Computed values

According to r²SCAN, Y3Ni4In2 (space group C2/m) has a hyperbolic bandwidth of 0.00 eV and an average imaginary part of the interband relative permittivity (800–2500 nm) of 37.